Simulation summary

Crystal & Method & Polycrystalline shear modulus G [GPa] & Orientation-averaged Young's modulus [GPa] & ν (polycrystalline) & Second-order elastic constant C$_{11}$ [GPa] & Second-order elastic constant C$_{12}$ [GPa] & Second-order elastic constant C$_{13}$ [GPa] & expt. \\
\hline
gadolinium gallium garnet (Gd$_3$Ga$_5$O$_{12}$) & DFT-PBEsol & 80.5 & 208 & 0.292 & 269 & 116 & 116 & shear modulus 88.41 GPa (garnet, single crystal, 293 K, Hill average of single-crystal constants, adiabatic, ultrasonic pulse), Young's modulus 222 GPa (garnet), Poisson's ratio 0.28 (garnet, single crystal), C11 287 GPa (garnet), C12 116.01 GPa (garnet, single crystal, 293 K) \\